Simulation summary

1. Ca-Rh-In compound Ca₂RhIn (Cm): r2SCAN+rVV10 K_0 27 GPa
2. LaBiO₃ (lanthanum bismuth oxide) (R3̄): r²SCAN conduction-band effective mass 0.73 m₀
3. ZrPt2Cu (P4/mmm): r²SCAN lightness in the CIE L*a*b* color space 78, a* value -4, b* coordinate in CIELAB colour space 4, chroma C* 6
4. Y₂Sc₄Sn₃O₂ (yttrium scandium tin oxide) (I4/mmm): r²SCAN computed band-gap energy 0.0 eV
5. As2 C2 Hf3 Nb1 (P3m1): r²SCAN volume-specific absorption cross-section σ_abs/V of a small sphere in H₂O (400–700 nm) 14 μm²/μm³, volume-specific absorption cross-section σ_abs/V of a small sphere in H₂O (700–1350 nm) 5.4 μm²/μm³
6. PuB2O6 (C2): HSE computed minimum direct band gap 3.35 eV
7. TlCuPaTe₃ (thallium copper protactinium telluride) (Cmcm): r2SCAN+rVV10 shifted to the HSE06 gap long-wavelength refractive index 2.93, optical dielectric constant 8.61, refractive index at 589 nm 3.30, optical anisotropy Δn in the long-wavelength limit 0.168, optical birefringence at 589 nm 0.260, photon energy at which the direct absorption coefficient reaches 1 μm⁻¹ 1.93 eV
8. Zr2Fe3Rh (P63/mmc): r²SCAN (ρλ)_max (worst transport axis) 18.9 ×10⁻¹⁶ Ω m²
9. Y-Mg-In compound Y₃MgIn₂ (P4/mmm): r²SCAN electronic density of states at the Fermi level N(E_F) 0.55 per eV per atom
10. Cu-Au-Ga compound CuAuGa (P4₂/mmc): r²SCAN wavelength at the reflectance minimum 720 nm, reflectance at the dip minimum 62 %
11. CuSb (copper antimonide) (P6₃/mmc): r²SCAN ε_2 at 3 eV excluding the intraband (Drude) term 7.5, ε_2 at 5 eV excluding the intraband (Drude) term 6.0
12. K2NiF4-type Pr₂NiO₄: r2SCAN+U mean Bader charge on praseodymium atoms 2.17 e, mean Bader charge on nickel atoms 1.26 e, mean Bader charge on oxygen atoms -1.40 e
13. Gd-Zn-Ga compound GdZnGa (P6₃/mmc): r²SCAN elastic tensor component C11 177 GPa, elastic tensor component C12 34.1 GPa, elastic tensor component C13 53.1 GPa, elastic tensor component C33 85.6 GPa, elastic tensor component C44 61.0 GPa
14. alpha-terbium pyrosilicate: r2SCAN shifted to the HSE06 gap principal refractive index at 589 nm (axis inclined 33° to c) 1.78, refractive index at 589 nm for light polarized at 18° to b 1.79, refractive index at 589 nm for light polarized at 38° to a 1.81
15. C₁₂H₁₀N₂S₂ (P2₁): r2SCAN+rVV10 ∂E_g/∂p -30.8 meV/GPa, computed hydrostatic deformation potential of the gap (dE_g/dlnV) 0.33 eV, computed derivative of the smallest direct gap with respect to ln V 0.65 eV, bulk modulus 10.9 GPa
16. Ba2PdNpS6 (C2/m): r2SCAN+rVV10 mean Bader charge on barium atoms 1.53 e, mean Bader charge on palladium atoms 0.58 e, mean Bader charge on neptunium atoms 1.92 e, mean Bader charge on sulfur atoms -0.93 e
17. Ti3Pt2Zn2 (Cmmm): r²SCAN mean Bader basin volume V_Bader of Ti 10.5 Å^3, mean Bader basin volume V_Bader of Pt 21.9 Å^3, mean Bader basin volume V_Bader of Zn 15.2 Å^3
18. In₂S₃ (diindium trisulfide) (P6₁): HSE computed band-gap energy 2.7 eV [observed: In2S3 (β, I41/amd): band gap = 2.0 eV (direct)]
19. Au-Zn-Al compound Au₈ZnAl₂ (P1̄): r²SCAN principal EFG component V_zz at the Zn site 6.07 ×10²¹ V/m², EFG asymmetry parameter η at the Zn site 0.37, Zn quadrupolar coupling constant C_Q (absolute value) 17.9 MHz, highest Zn NQR frequency 5.24 MHz, principal EFG component V_zz at the Al site -1.00 ×10²¹ V/m², EFG asymmetry parameter η at the Al site 0.68
20. VSe2 (P63/mmc): r2SCAN+rVV10 ε_2 at 3 eV excluding the intraband (Drude) term 9.2, ε_2 at 5 eV excluding the intraband (Drude) term 8.3
21. Fr3(SO4)2 (C2/m): r²SCAN total magnetic moment per atom 0.1 Bohr magnetons per atom
22. NaAmPO4 (P3m1): r2SCAN shifted to the HSE06 gap n(E ⊥ c) at 589 nm 1.88, refractive index along the c axis at 589 nm 1.91
23. CaPd₂As₂ (calcium palladium arsenide) (P4/nmm): r²SCAN electronic density of states at the Fermi level N(E_F) 0.40 per eV per atom
24. SrRuO₃ (monostrontium ruthenate) (R3̄c): r²SCAN mean Bader basin volume V_Bader of Sr 15.3 Å^3, mean Bader basin volume V_Bader of Ru 10.4 Å^3, mean Bader basin volume V_Bader of O 11.7 Å^3
25. C₁₈H₂₀CdN₆O₈ (P1̄): r2SCAN+rVV10 atomic volume 9 Å³ per atom
26. Ca-Zn-Ga compound CaZnGa (Pnma): r²SCAN mean Bader charge on calcium atoms 1.35 e, mean Bader charge on zinc atoms -0.53 e, mean Bader charge on gallium atoms -0.82 e
27. Nb2VPt (P42/mmc): r²SCAN maximum sphere-projected spin moment 1.55 μB
28. As3 Ba2 Ge1 Pt4 (P4̄m2): r²SCAN mean Bader basin volume V_Bader of Ba 23.5 Å^3, mean Bader basin volume V_Bader of Pt 22.6 Å^3, mean Bader basin volume V_Bader of Ge 16.5 Å^3, mean Bader basin volume V_Bader of As 18.8 Å^3
29. TiAu4Zn3 (P4/mmm): r²SCAN elastic tensor component C11 200 GPa, elastic tensor component C12 80.5 GPa, elastic tensor component C13 135 GPa, elastic tensor component C33 141 GPa, elastic tensor component C44 51.9 GPa, elastic tensor component C66 7.9 GPa
30. RbF·H2O (Pnma): r²SCAN ∂E_g/∂p 160 meV/GPa, computed hydrostatic deformation potential of the gap (dE_g/dlnV) -3.59 eV, computed derivative of the smallest direct gap with respect to ln V -3.63 eV, bulk modulus 22.4 GPa
31. Fe2 Ga1 O7 Sr2 Y1 (Cc): r2SCAN+U effective electron mass in the b direction 0.51 m₀, electron effective mass in a direction tilted 2 degrees from the c axis 0.52 m₀, electron eff. mass (2° off the (100) normal) 0.63 m₀
32. Ag3Ga6Al (P-3m1): r²SCAN volume-specific absorption cross-section σ_abs/V of a small sphere in H₂O (400–700 nm) 5.1 μm²/μm³, volume-specific absorption cross-section σ_abs/V of a small sphere in H₂O (700–1350 nm) 1.9 μm²/μm³